First-principles data

DFT (LDA) run on W3ReSe8 [Pmm2] (remark: doubtful: the average over energy may be far from the value at the Fermi level itself, and can even change the other way) finished: density of states within about 0.4 eV of the Fermi level = 0.221 states/eV per atom
SOGGA run on Ca3N [P6_3/mcm], neutral N vacancy defect (VN), 24-site supercell finished: density of states within about 0.4 eV of the Fermi level = 0.690 states/eV per atom
optB88-vdW run on RuNiCu8Al2 [P3m1], neutral antisite Ru on the Cu sublattice (RuCu) (site 8 of 8), 36-site supercell finished: density of states within about 0.4 eV of the Fermi level = 0.545 states/eV per atom
r2SCAN+D4+SOC run on La6ZnBi2 [P-62m], Al atom occupying a Zn lattice site (AlZn), doped with 25% aluminum finished: density of states within about 0.4 eV of the Fermi level = 1.207 states/eV per atom
hybrid DFT (HSE06) run on Co5NiAl6 [P2/m] finished: density of states within about 0.4 eV of the Fermi level = 0.304 states/eV per atom
hybrid DFT (HSE06) run on Zr2PdSb3 [P-4m2] finished: density of states within about 0.4 eV of the Fermi level = 0.407 states/eV per atom
OFR2 run on Sc5SiSeS4 [C2/m] finished: density of states within about 0.4 eV of the Fermi level = 0.224 states/eV per atom
DFT (r2SCAN) run on Sr2Cu3S2O3 [Imm2] finished: density of states within about 0.4 eV of the Fermi level = 0.453 states/eV per atom
DFT (LDA) run on Zn7Al [Fm-3m] finished: density of states within about 0.4 eV of the Fermi level = 0.297 states/eV per atom
hybrid DFT (HSE06) run on NiPdPt6Ge4 [Pm] finished: density of states within about 0.4 eV of the Fermi level = 0.153 states/eV per atom, energy of mixing from PdPt3Ge2 and NiPt3Ge2 in the Pmc21 structure = 2.696 meV/atom
DFT (r2SCAN) run on ZrAs [Fm-3m] finished: density of states within about 0.4 eV of the Fermi level = 0.513 states/eV per atom, highest zone-centre vibration of the computed cell = 232.8 cm⁻¹
r2SCAN+D3(BJ) run on Ru4SeCl9Br2 [Cm], close pair finished: density of states within about 0.4 eV of the Fermi level = 0.582 states/eV per atom